r2SCAN on r2SCAN+rVV10 geometries gives a free-standing (111) film of 6 cation layers cut from polar orthorhombic (Pca21) Hf0.5Zr0.5O2 (polar axis c, Hf and Zr in alternate planes, with 1 × (OH⁻ added on the positive face and H⁺ added on the negative face), doped with 2 N for O and 1 O vacancy per 45 Å² cell, dopants in the middle layers) (remark: not checked against measurements) a solution energy (taking up NH3 and giving off H2O) of 3.154 eV per N.